Simulation summary

Crystal	System	Method	Result
intermediate in the aqueous oxidation of the Si-Si bond of SiH-Si under the dimer of a nine-atom cage cut from Si(100) and capped with H (a cluster model of silicon) by H2O2	3 further explicit waters, etchant at 1 mol/L, multistep oxidation; at this point: with the bond whole	ωB97M-V/SMD//B3LYP-D4	Wiberg bond order between the central Si and the leaving Si 0.91; IAO partial charge of the central Si -0.01 e; IAO charge on the leaving Si 0.50 e
first transition state in the aqueous cleavage of the Si-Si bond of Si(OH)3-SiH3 (a cluster model of silicon) by water	2 further explicit waters, in pure water, associative path; at this point: Si-O forms and 2 H transfers	ωB97M-V/SMD//B3LYP-D4	Wiberg bond order between the central Si and the leaving Si 0.85; IAO partial charge of the central Si 1.54 e; IAO charge on the leaving Si 0.23 e; Wiberg index for the partially formed Si-O bond 0.52
first transition state in the aqueous cleavage of the Si-Si bond of Si(SiH3)2(OH)-SiH3 (a cluster model of silicon) by HF	2 further explicit waters, etchant at 1 mol/L, associative path; at this point: Si-F forms and 2 H transfers	ωB97M-V/SMD//B3LYP-D4	Wiberg bond order between the central Si and the leaving Si 0.93; IAO partial charge of the central Si 0.69 e; IAO charge on the leaving Si 0.34 e; Wiberg index for the partially formed Si-F bond 0.27
second transition state in the aqueous oxidation of the Si-Si bond of Si(SiH3)(NH2)(OH)-SiH3 (a cluster model of silicon with nitrogen) by peracetic acid	3 further explicit waters, etchant at 1 mol/L, multistep oxidation; at this point: 2 Si-O bonds form, Si-Si breaks and O-O breaks	ωB97M-V/SMD//B3LYP-D4	Wiberg bond order between the central Si and the leaving Si 0.69; IAO partial charge of the central Si 1.12 e; IAO charge on the leaving Si 0.39 e; Wiberg index for the partially formed Si-O bond 0.06
second transition state in the aqueous cleavage of the Si-Si bond of Si(OH)3-SiH3 (a cluster model of silicon) by HF2⁻	2 further explicit waters, etchant at 1 mol/L, associative path; at this point: Si-Si breaks and H transfer	ωB97M-V/SMD//B3LYP-D4	Wiberg bond order between the central Si and the leaving Si 0.11; IAO partial charge of the central Si 1.97 e; IAO charge on the leaving Si -0.32 e
first transition state in the aqueous cleavage of the Si-Si bond of Si(SiH3)2(OH)-SiH3 (a cluster model of silicon) by water	4 further explicit waters, in pure water, associative path; at this point: Si-O forms and 2 H transfers	ωB97M-V/SMD//B3LYP-D4	Wiberg bond order between the central Si and the leaving Si 0.93; IAO partial charge of the central Si 0.72 e; IAO charge on the leaving Si 0.31 e; Wiberg index for the partially formed Si-O bond 0.39
second intermediate in the aqueous cleavage of the Si-Si bond of SiH2(SiH3)-SiH3 (a cluster model of silicon) by F⁻	1 further explicit water, etchant at 1 mol/L, associative path; at this point: with the bond broken and a new group on the center	ωB97M-V/SMD//B3LYP-D4	Wiberg bond order between the central Si and the leaving Si 0.07; IAO partial charge of the central Si 0.87 e; IAO charge on the leaving Si -0.22 e; Wiberg bond order (WBO) of the new silicon–fluorine bond 0.55
intermediate in the aqueous oxidation of the Si-Si bond of SiH2(OH)-Si(OH)3 (a cluster model of silicon) by peracetic acid	3 further explicit waters, etchant at 1 mol/L, multistep oxidation; at this point: with the bond whole	ωB97M-V/SMD//B3LYP-D4	Wiberg bond order between the central Si and the leaving Si 0.78; IAO partial charge of the central Si 0.72 e; IAO charge on the leaving Si 1.51 e
first transition state in the aqueous cleavage of the Si-Si bond of Si(SiH3)F2-SiH3 (a cluster model of silicon) by HF	3 further explicit waters, etchant at 1 mol/L, associative path; at this point: Si-F forms and H transfer	ωB97M-V/SMD//B3LYP-D4	Wiberg bond order between the central Si and the leaving Si 0.94; IAO partial charge of the central Si 1.15 e; IAO charge on the leaving Si 0.37 e; Wiberg index for the partially formed Si-F bond 0.11
first intermediate in the aqueous cleavage of the Si-Si bond of SiH(OH)-SiH2 in the ring SiH(OH)(SiH2)4 (a cluster model of amorphous silicon) by HF	3 further explicit waters, etchant at 1 mol/L, associative path; at this point: adduct	ωB97M-V/SMD//B3LYP-D4	Wiberg bond order between the central Si and the leaving Si 0.93; IAO partial charge of the central Si 0.85 e; IAO charge on the leaving Si 0.17 e; Wiberg bond order (WBO) of the new silicon–fluorine bond 0.36
intermediate in the aqueous cleavage of the Si-Si bond of Si(OH)3-SiH3 (a cluster model of silicon) by H2F3⁻	3 further explicit waters, etchant at 1 mol/L, associative path; at this point: adduct	ωB97M-V/SMD//B3LYP-D4	Wiberg bond order between the central Si and the leaving Si 0.86; IAO partial charge of the central Si 1.56 e; IAO charge on the leaving Si 0.25 e; Wiberg bond order (WBO) of the new silicon–fluorine bond 0.45
first transition state in the aqueous cleavage of the Si-Si bond of Si(SiH3)(SnH3)(OH)-SiH3 (a cluster model of SiGeSn) by F⁻	3 further explicit waters, etchant at 1 mol/L, associative path; at this point: Si-F forms	ωB97M-V/SMD//B3LYP-D4	Wiberg bond order between the central Si and the leaving Si 0.94; IAO partial charge of the central Si 0.62 e; IAO charge on the leaving Si 0.36 e; Wiberg index for the partially formed Si-F bond 0.17
first intermediate in the aqueous cleavage of the Si-Si bond of Si(SiH3)(OH)F-SiH3 (a cluster model of silicon) by HF	3 further explicit waters, etchant at 1 mol/L, associative path; at this point: adduct	ωB97M-V/SMD//B3LYP-D4	Wiberg bond order between the central Si and the leaving Si 0.91; IAO partial charge of the central Si 1.18 e; IAO charge on the leaving Si 0.30 e
first intermediate in the aqueous cleavage of the Si-Si bond of Si(OH)3-SiH3 (a cluster model of silicon) by HF2⁻ with NH4⁺	3 further explicit waters, etchant at 1 mol/L, its parts already together, associative path; at this point: adduct	ωB97M-V/SMD//B3LYP-D4	Wiberg bond order between the central Si and the leaving Si 0.86; IAO partial charge of the central Si 1.57 e; IAO charge on the leaving Si 0.25 e; Wiberg bond order (WBO) of the new silicon–fluorine bond 0.44
second intermediate in the aqueous cleavage of the Si-Si bond of SiF-Si at a corner of a ten-atom cage cut from silicon and capped with H, as on a (111) face (a cluster model of silicon) by F⁻	3 further explicit waters, etchant at 1 mol/L, associative path; at this point: with the bond broken and a new group on the center	ωB97M-V/SMD//B3LYP-D4	Wiberg bond order between the central Si and the leaving Si 0.04; IAO partial charge of the central Si 1.14 e; IAO charge on the leaving Si -0.27 e
second transition state in the aqueous cleavage of the Si-Si bond of Si(SiH3)F2-SiH3 (a cluster model of silicon) by water (helped by F⁻)	3 further explicit waters, etchant at 1 mol/L, associative path; at this point: Si-Si breaks	ωB97M-V/SMD//B3LYP-D4	Wiberg bond order between the central Si and the leaving Si 0.08; IAO partial charge of the central Si 1.60 e; IAO charge on the leaving Si -0.30 e
first intermediate in the aqueous cleavage of the Si-Si bond of Si(GeH3)(SiH3)(OH)-SiH3 (a cluster model of SiGe) by F⁻	3 further explicit waters, etchant at 1 mol/L, associative path; at this point: adduct	ωB97M-V/SMD//B3LYP-D4	Wiberg bond order between the central Si and the leaving Si 0.93; IAO partial charge of the central Si 0.83 e; IAO charge on the leaving Si 0.30 e; Wiberg bond order (WBO) of the new silicon–fluorine bond 0.38
intermediate in the aqueous cleavage of the Si-Si bond of SiH(OSiH3)(SiH3)-SiH3 (a cluster model of silicon's native oxide) by HF	3 further explicit waters, etchant at 1 mol/L, associative path; at this point: adduct	ωB97M-V/SMD//B3LYP-D4	Wiberg bond order between the central Si and the leaving Si 0.95; IAO partial charge of the central Si 0.75 e; IAO charge on the leaving Si 0.34 e; Wiberg bond order (WBO) of the new silicon–fluorine bond 0.41
the first transition state in the aqueous cleavage of the Si-Si bond of Si(SiH3)2(OH)-SiH3 (a cluster model of silicon) by OH⁻	3 further explicit waters, etchant at 1 mol/L, associative path; at this point: Si-O forms and H transfer	ωB97M-V/SMD//B3LYP-D4	Wiberg bond order between the central Si and the leaving Si 0.96; IAO partial charge of the central Si 0.52 e; IAO charge on the leaving Si 0.37 e; Wiberg index for the partially formed Si-O bond 0.09
the first transition state in the aqueous cleavage of the Si-Si bond of Si(SiH3)(OH)2-SiH3 (a cluster model of silicon) by two HF	3 further explicit waters, etchant at 1 mol/L, its parts already together, associative path; at this point: Si-F forms and 3 H transfers	ωB97M-V/SMD//B3LYP-D4	Wiberg bond order between the central Si and the leaving Si 0.92; IAO partial charge of the central Si 1.10 e; IAO charge on the leaving Si 0.33 e; Wiberg index for the partially formed Si-F bond 0.20
the second transition state in the aqueous cleavage of the Si-Si bond of SiH(OH)-SiH2 in the ring SiH(OH)(SiH2)4 (a cluster model of amorphous silicon) by F⁻	3 further explicit waters, etchant at 1 mol/L, associative path; at this point: Si-Si breaks	ωB97M-V/SMD//B3LYP-D4	Wiberg bond order between the central Si and the leaving Si 0.27; IAO partial charge of the central Si 1.19 e; IAO charge on the leaving Si -0.30 e
the first transition state in the aqueous oxidation of the Si-Si bond of Si(OH)F2-SiH3 (a cluster model of silicon) by H2O2	3 further explicit waters, etchant at 1 mol/L, multistep oxidation; at this point: Si-O forms and H transfer	ωB97M-V/SMD//B3LYP-D4	Wiberg bond order between the central Si and the leaving Si 0.89; IAO partial charge of the central Si 1.60 e; IAO charge on the leaving Si 0.29 e; Wiberg index for the partially formed Si-O bond 0.41
first transition state in the aqueous cleavage of the Si-Si bond of SiH(SiH3)(OH)-SiH3 (a cluster model of silicon) by water (helped by H3PO4)	3 further explicit waters, etchant at 1 mol/L, associative path; at this point: Si-O forms and H transfer	ωB97M-V/SMD//B3LYP-D4	Wiberg bond order between the central Si and the leaving Si 0.94; IAO partial charge of the central Si 0.81 e; IAO charge on the leaving Si 0.31 e; Wiberg index for the partially formed Si-O bond 0.33
second transition state in the aqueous cleavage of the Si-Si bond of SiH2(OH)-Si(OH)3 (a cluster model of silicon) by OH⁻	3 further explicit waters, etchant at 1 mol/L, associative path; at this point: Si-Si breaks	ωB97M-V/SMD//B3LYP-D4	Wiberg bond order between the central Si and the leaving Si 0.37; IAO partial charge of the central Si 1.24 e; IAO charge on the leaving Si 0.99 e
first transition state in the aqueous cleavage of the Si-Si bond of Si(GeH3)2(OH)-SiH3 (a cluster model of SiGe) by OH⁻	3 further explicit waters, etchant at 1 mol/L, associative path; at this point: Si-O forms	ωB97M-V/SMD//B3LYP-D4	Wiberg bond order between the central Si and the leaving Si 0.94; IAO partial charge of the central Si 0.67 e; IAO charge on the leaving Si 0.36 e; Wiberg index for the partially formed Si-O bond 0.10
transition state in the aqueous cleavage of the Si-Si bond of SiH2(SiH3)-SiH3 (a cluster model of silicon) by HF	3 further explicit waters, etchant at 1 mol/L, direct path with no adduct; at this point: Si-F forms, Si-Si breaks and 3 H transfers	ωB97M-V/SMD//B3LYP-D4	Wiberg bond order between the central Si and the leaving Si 0.14; IAO partial charge of the central Si 0.85 e; IAO charge on the leaving Si -0.09 e; Wiberg index for the partially formed Si-F bond 0.56
second transition state in the aqueous cleavage of the Si-Si bond of SiF-Si across the dimer of a nine-atom cage cut from Si(100) and capped with H (a cluster model of silicon) by HF2⁻	3 further explicit waters, etchant at 1 mol/L, associative path; at this point: Si-Si breaks	ωB97M-V/SMD//B3LYP-D4	Wiberg bond order between the central Si and the leaving Si 0.21; IAO partial charge of the central Si 1.09 e; IAO charge on the leaving Si -0.39 e
aqueous Si(OH)F-Si on an edge of a ten-atom cage cut from silicon and capped with H, as on a (100) face	initial state, bond at the dash not yet attacked	ωB97M-V/SMD//B3LYP-D4	Wiberg bond order between the central Si and the leaving Si 0.93; IAO partial charge of the central Si 1.17 e; IAO charge on the leaving Si -0.03 e; energy of the highest occupied molecular orbital -9.118 eV; LUMO energy (may be a diffuse state) 0.292 eV
the intermediate in the aqueous cleavage of the Si-Si bond of Si(SiH3)3-SiH3 (a cluster model of silicon) by water	3 further explicit waters, in pure water, direct path with no adduct; at this point: with the bond broken and a new group on the center	ωB97M-V/SMD//B3LYP-D4	Wiberg bond order between the central Si and the leaving Si 0.03; IAO partial charge of the central Si 0.47 e; IAO charge on the leaving Si -0.20 e; Wiberg bond order (WBO) of the new silicon–oxygen bond 0.72
the first transition state in the aqueous oxidation of the Si-Si bond of Si(GeH3)2(OH)-SiH3 (a cluster model of SiGe) by peracetic acid	3 further explicit waters, etchant at 1 mol/L, multistep oxidation; at this point: Si-O forms and 2 H transfers	ωB97M-V/SMD//B3LYP-D4	Wiberg bond order between the central Si and the leaving Si 0.94; IAO partial charge of the central Si 0.69 e; IAO charge on the leaving Si 0.36 e; Wiberg index for the partially formed Si-O bond 0.25
first transition state in the aqueous oxidation of the Si-Si bond of SiH2(OH)-Si(SiH3)3 (a cluster model of silicon) by peracetic acid	3 further explicit waters, etchant at 1 mol/L, multistep oxidation; at this point: Si-O forms and H transfer	ωB97M-V/SMD//B3LYP-D4	Wiberg bond order between the central Si and the leaving Si 0.91; IAO partial charge of the central Si 0.91 e; IAO charge on the leaving Si -0.23 e; Wiberg index for the partially formed Si-O bond 0.21
first transition state in the aqueous cleavage of the Si-Si bond of SiH(GeH3)(SiH3)-SiH3 (a cluster model of SiGe) by HF	3 further explicit waters, etchant at 1 mol/L, associative path; at this point: Si-F forms and 2 H transfers	ωB97M-V/SMD//B3LYP-D4	Wiberg bond order between the central Si and the leaving Si 0.98; IAO partial charge of the central Si 0.39 e; IAO charge on the leaving Si 0.35 e; Wiberg index for the partially formed Si-F bond 0.27